When a surface O atom (bonded to H and 2 Hf, and to Hf of the adsorbate; 0.1 Å above the adsorbate-free surface's top heavy atom) beside the adsorbed product of the step O-H* + Hf(NMe2)4 → O-Hf(NMe2)3* + HNMe2 on hydroxylated monoclinic HfO2(001), with 7.6 bridging OH per nm² (coverage 0.95 per nm²) is calculated with r²SCAN+rVV10 (remark: the product may have lower forms), the interatomic distance between bonded O and H atoms is 0.96 angstrom, the length of the shortest oxygen–hafnium bond is 2.15 angstrom, the maximum bond distance r<sub>max</sub>(O–Hf) is 2.39 angstrom and the length of the O-Hf bond to the adsorbed species is 2.20 angstrom.

When an O atom (bonded to H and C, and to Zn of the surface; accepting an H bond from O, donating an H bond to O) of intact adsorbed EtOH on hydroxylated wurtzite ZnO(0001), with 5.6 bridging OH per nm² (coverage 0.92 per nm²) is calculated with r²SCAN+rVV10 (remark: the slab has an unscreened polarization field; at best metastable, as a reacted form is lower; a bond of the surface opens), the interatomic distance between bonded O and H atoms is 1.11 angstrom, the interatomic distance between bonded O and C atoms is 1.43 angstrom, the oxygen–zinc bond distance to the surface is 2.05 angstrom, the length of the hydrogen bond accepted from oxygen, measured between H and the acceptor is 2.02 angstrom, the H-to-acceptor separation in the H bond donated to oxygen is 1.33 angstrom and the vertical offset Δz from the highest non-H atom of the pre-adsorption surface is 0.7 angstrom.